{"compound": "RhPd4Pt4", "space_group": "I4/mmm", "method": "r2SCAN meta-GGA", "states at Fermi level with spin-orbit coupling [per eV per atom]": 1.32}
{"compound": "Pd2PtIn", "space_group": "P4/mmm", "method": "r2SCAN meta-GGA", "states at Fermi level with spin-orbit coupling [per eV per atom]": 0.66}
{"compound": "La6Sb2PTe3", "space_group": "C2/m", "method": "r2SCAN+rVV10", "states at Fermi level with spin-orbit coupling [per eV per atom]": 0.41}
{"compound": "K3NpSn2Se6", "space_group": "C2/m", "method": "r2SCAN+rVV10", "states at Fermi level with spin-orbit coupling [per eV per atom]": 0.31}
{"compound": "Sr3InBi3", "space_group": "Pnma", "method": "r2SCAN+rVV10", "states at Fermi level with spin-orbit coupling [per eV per atom]": 0.06}
{"compound": "Zr3NiIrCuAl3", "space_group": "P-6", "method": "r2SCAN meta-GGA", "states at Fermi level with spin-orbit coupling [per eV per atom]": 0.29, "cohesive energy with spin-orbit coupling [eV/atom]": 5.45}
{"compound": "Na3NpGe2Te6", "space_group": "C2/m", "method": "r2SCAN+rVV10", "states at Fermi level with spin-orbit coupling [per eV per atom]": 0.38}
{"compound": "Y6Co2Bi", "space_group": "Immm", "method": "r2SCAN meta-GGA", "states at Fermi level with spin-orbit coupling [per eV per atom]": 0.55}
{"compound": "LaAuIn4", "space_group": "Cmcm", "method": "r2SCAN meta-GGA", "states at Fermi level with spin-orbit coupling [per eV per atom]": 0.38}
{"compound": "Ta3Mo2Cr", "space_group": "Cmmm", "method": "r2SCAN meta-GGA", "states at Fermi level with spin-orbit coupling [per eV per atom]": 0.68}
{"compound": "Ce2WC2", "space_group": "P42/mnm", "method": "r2SCAN meta-GGA", "states at Fermi level with spin-orbit coupling [per eV per atom]": 1.02}
{"compound": "CaBiOsO6", "space_group": "P-31c", "method": "r2SCAN meta-GGA", "states at Fermi level with spin-orbit coupling [per eV per atom]": 0.34}